crystal; symmetry; system; functional; specific surface energy [J m-2]
NiFe4 (001) surface; I4/mmm; 21.3 Å thick; EAM (force field); 1.73